In5NAs3Sb [R3m] (at 2 GPa) was studied in r2SCAN+SOC, where its density of states within about 0.2 eV of the Fermi level equals 0.072 states/eV per atom.

Within HSE06, hexagonal Cr2CSn [P63/mmc] is found to have a density of states within about 0.2 eV of the Fermi level of 0.164 states/eV per atom, a spin polarisation near the Fermi level of 1.52 % and a largest spin moment on one atom of 2.998 μB.

Within BEEF-vdW, cubic SrCa3Pt [Pm-3m] is found to have a density of states within about 0.2 eV of the Fermi level of 0.674 states/eV per atom, a shear modulus (Hill average) of 15.26 GPa, a Young's modulus (Hill average) of 38.22 GPa, an elastic constant C11 of 52.48 GPa, an elastic constant C12 of 12.41 GPa and an elastic constant C44 of 12.70 GPa.

Within LDA, tetragonal Sc2CuIn [P4/mmm] (at a pressure of 1 GPa) is found to have a density of states within about 0.2 eV of the Fermi level of 0.864 states/eV per atom and a mean Fermi velocity of 2.825 10⁵ m/s.

PtNiGeSi [Pmm2] (at 5 GPa) was studied in r2SCAN, where its density of states within about 0.2 eV of the Fermi level equals 0.217 states/eV per atom and its mean Fermi velocity equals 6.666 10⁵ m/s.

LiSrZnF6 [P312] (+1.5% biaxial strain in the (0001) plane) was studied in HISS, where its density of states within about 0.2 eV of the Fermi level equals 0.983 states/eV per atom, its energy relative to the unstrained cell equals 1.603 meV/atom and its mean in-plane stress, positive in tension equals 1.205 GPa.

cubic Zr3TaC [Pm-3m] (same cell size and shape as Ti3TaC) was studied in r2SCAN, where its density of states within about 0.2 eV of the Fermi level equals 0.646 states/eV per atom.

hexagonal AuSn [P-6m2] (same cell size and shape as AuAl) was studied in PBEsol, where its density of states within about 0.2 eV of the Fermi level equals 0.450 states/eV per atom.

Within r2SCAN+rVV10, Zr2SSe2Te [P3m1] is found to have a density of states within about 0.2 eV of the Fermi level of 0.192 states/eV per atom.

Within HISS, Li [Im-3m] (+1.2% uniaxial strain along [001]) is found to have a density of states within about 0.2 eV of the Fermi level of 0.395 states/eV per atom, a mean Fermi velocity of 10.37 10⁵ m/s, an energy relative to the unstrained cell of -0.103 meV/atom and a uniaxial stress, positive in tension of -0.021 GPa.

Within LDA, L12 TiAl3 (uniaxial strain ε = -0.5% along [110]) is found to have a density of states within about 0.2 eV of the Fermi level of 0.577 states/eV per atom, a mean Fermi velocity of 5.251 10⁵ m/s, an energy relative to the unstrained cell of 0.242 meV/atom and a uniaxial stress, positive in tension of -1.069 GPa.

cubic Sm3CoSn [Pm-3m] (same cell size and shape as La3CoSn) was studied in mBEEF (remark: doubtful), where its density of states within about 0.2 eV of the Fermi level equals 2.028 states/eV per atom, its spin polarisation near the Fermi level equals 86.83 % and its largest spin moment on one atom equals 5.603 μB.